Crystal & Symmetry & Case & Theory & Remark & Result \\
\hline
ordered Hf$_{0.5}$Zr$_{0.5}$O$_{2}$ & Pc & La$_{\mathrm{Hf}}$-La$_{\mathrm{Zr}}$ associate, polar o-phase, (001) planes stacked Hf/Zr/Hf/Zr, q = -1, spin state S = 1/2, local symmetry ~C1 & HSE06 & this charge is never the stable one; the defect's images may have set the spin's place & net spin on all the Hf atoms -0.03 electrons; net spin on all the La atoms 0.01 electrons; net spin on all the O atoms 1.03 electrons; net spin on all the Zr atoms -0.01 electrons \\
baddeleyite-type hafnium oxide & - & S$_{\mathrm{O}}$-S$_{\mathrm{O}}$ associate, -1 charge state, spin-1/2, at O sites with 3 and 3 Hf neighbors at average distances of 2.08 and 2.08 Å respectively, near-C1 symmetry & r²SCAN on HSE06 geometries & - & net spin on all the Hf atoms 0.64 electrons; net spin on all the O atoms 0.34 electrons; net spin on all the S atoms 0.02 electrons \\
tetragonal hafnium silicate (HfSiO$_{4}$) & I4$_{1}$/amd & Y$_{\mathrm{Hf}}$-Y$_{\mathrm{Hf}}$ associate, q = 0, S = 1, near-C2h point group & PBEsol on HSE06 geometries & - & net spin on all the Hf atoms -0.02 electrons; net spin on all the O atoms 2.06 electrons; net spin on all the Si atoms -0.03 electrons; net spin on all the Y atoms -0.01 electrons \\